{"compound": "PtBiBa2O6", "space_group": "Fm-3m, no. 225", "method": "r²SCAN", "N(E_F) with SOC [per eV per atom]": 0.71}
{"compound": "C2H4N2O2", "space_group": "P2_1/c, no. 14", "method": "r2SCAN+rVV10", "mean net atomic charge of C from Bader analysis [e]": 0.53, "mean net atomic charge of H from Bader analysis [e]": 0.31, "mean net atomic charge of O from Bader analysis [e]": -0.58, "mean net atomic charge of N from Bader analysis [e]": -0.58}
{"compound": "BiSn4Sb2", "space_group": "R-3m, no. 166", "method": "r2SCAN+rVV10", "400–700 nm absorption cross section per volume of a sphere in water in the small-particle limit [μm²/μm³]": 4.7, "700–1350 nm absorption cross section per volume of a sphere in water in the small-particle limit [μm²/μm³]": 1.2}
{"compound": "CaSi2O5", "space_group": "P-1", "method": "r2SCAN shifted to the HSE06 gap", "lowest photon energy with direct absorption coefficient α_dir ≥ 1 μm⁻¹ [eV]": 7.47, "calculated energy difference ΔE (absorption onset minus band gap) [eV]": 0.53, "lowest photon energy with direct absorption coefficient α_dir ≥ 10 μm⁻¹ [eV]": 8.40, "absorption coefficient at 589 nm from direct transitions [per μm]": 0.00, "η_max of an ideal 0.5 μm thick solar cell (direct transitions only) [%]": 0.0}
{"compound": "GaFe3Ge2", "space_group": "P6/mmm, no. 191", "method": "r²SCAN", "highest spin moment in any atom-centred sphere [μ_B]": 2.24}
{"compound": "C13H15BrF4N2", "space_group": "Cc", "method": "r2SCAN+rVV10", "mean net atomic charge of C from Bader analysis [e]": 0.34, "mean net atomic charge of H from Bader analysis [e]": 0.07, "mean net atomic charge of N from Bader analysis [e]": -1.02, "mean net atomic charge of Br from Bader analysis [e]": -0.75, "mean net atomic charge of F from Bader analysis [e]": -0.68}
{"compound": "RuCoMg2As2", "space_group": "Ibam, no. 72", "method": "r²SCAN", "plasma frequency ω_p [eV]": 2.31, "root-mean-square Fermi velocity [×10⁵ m/s]": 2.44, "ρ_0λ product [×10⁻¹⁶ Ω m²]": 24.5, "smallest intraband plasma frequency [eV]": 2.06, "largest intraband plasma frequency [eV]": 2.49, "ρ × λ (best axis) [×10⁻¹⁶ Ω m²]": 20.2}
{"compound": "CoLiNaO3", "space_group": "C2/c, no. 15", "method": "r2SCAN+U", "hole eff. mass (8° from [101]) [m_0]": 1.2, "hole eff. mass (7° from [10−1]) [m_0]": 5.4, "effective mass of holes in the b direction [m_0]": 7.6}